Simulation summary

the reaction cyclo[C(CHC)CCHCHCCH(O)]* → CCHCHCC(CHC)CHO* on Ru(10-15) / r2SCAN+rVV10//rev-vdW-DF2 (remark: not checked against measurements) / reaction energy for separately adsorbed reactants and products -0.66 eV
otherwise H-covered Si(001)-2×1, reaction Si2H5* + H* → SiH2* + SiH4(g) (elimination from an adsorbed fragment; the group's SiH3 leaves with the other site's H, and its Si atom bonds to that site) at the two atoms of one dimer (Ge-Si2H5 and Ge-H), 2.36 nm² cell / r2SCAN+rVV10 (remark: not checked against measurements) / E_rxn to fully separated products 1.18 eV / ΔE_r to the adsorbed product state, prior to desorption 0.96 eV / energy of desorption of the gaseous product 0.22 eV
amorphous Ta2O5 with 4.7 OH per nm², reaction Mo(PhEt)2 → Mo(PhEt)* + PhEt (Mo(PhEt)2 = bis(ethylbenzene)molybdenum), 1.27 nm² cell / rev-vdW-DF2//r2SCAN+rVV10 (remark: not checked against measurements; one patch of a glass that a learned potential made; the slab has a lower form) / reaction energy from the separated reactants to the separated products 0.21 eV
otherwise hydrogen-terminated Si(001) 2x1 surface with non-rebonded SB-type steps, reaction Si2H5* + H* → SiH2* + SiH4(g) (elimination from an adsorbed fragment; the group's SiH3 leaves with the other site's H) at two neighbouring atoms of a step's edge (Si-Si2H5 and Si-H), A = 4.73 nm² per surface cell / rev-vdW-DF2//r2SCAN+rVV10 (remark: not checked against measurements) / E_rxn to fully separated products 1.09 eV / ΔE_r to the adsorbed product state, prior to desorption 2.25 eV